Simulation summary

Calculations on the reaction Ga-O-H* + GaMe3 → Ga-O-GaMe2* + CH4 (next cycle's ligand exchange; following O-H* + GaMe3 → O-GaMe2* + CH4 and then O-GaMe2* + H2O → O-GaMe(OH)* + CH4 and then O-GaMe(OH)* + H2O → O-Ga(OH)2* + CH4; the grafted Ga is bonded to one O and one OH of the surface) on hydroxylated α-cristobalite SiO2(101) (single silanols, 4.9 OH/nm²) (A_cell = 1.63 nm²) with HSE06-D3(BJ)//r2SCAN+rVV10 (remark: the starting surface has a lower form) yield a slab ε_LUMO referenced to the vacuum level (after the step, any evolved gas removed) of -1.39 eV.